Mg5TiIr6 (Immm)
functional: r2SCAN
plasma frequency: 5.62 eV
rms Fermi velocity: 7.41 ×10⁵ m/s
resistivity times mean free path: 12.2 ×10⁻¹⁶ Ω m²
lowest plasma frequency: 4.65 eV
highest plasma frequency: 6.58 eV
resistivity times mean free path along best axis: 9.26 ×10⁻¹⁶ Ω m²

C6H2Cl4 (P21/c)
functional: r2SCAN+rVV10
mean Bader basin volume (C): 9.5 Å³
mean Bader basin volume (H): 5.5 Å³
mean Bader basin volume (Cl): 28.2 Å³